SnGeBi2Sb2Te8 (space group C2/m)
functional: MACE-MPA-0 (machine-learned potential)
remark: doubtful: it includes the strain energy of another functional's geometry
energy of mixing from SnBiSbTe4 and GeBiSbTe4 in the C2/m structure: -0.521 meV/atom